r2SCAN+rVV10 run on one tungsten atom on an unsupported 1H-phase WS₂ monolayer with one sulfur vacancy on the upper side, adsorbed state for incidence from below finished: Bader charge of W = 0.98 e, Hirshfeld moment of W = 0.00 μB, net spin moment = 0 μB, shortest W-S distance = 2.28 Å, shortest W-W distance = 2.35 Å
r2SCAN run on W-for-Ta substitution in amorphous Ir₄₅Ta₅₅, arithmetic mean over sites (remark: a learned potential made the glass) finished: Bader charge of W = 0.09 e, Bader volume of W = 16.1 Å³, magnetic moment of W = 0.0 μB, distance from W to its nearest atom = 2.65 Å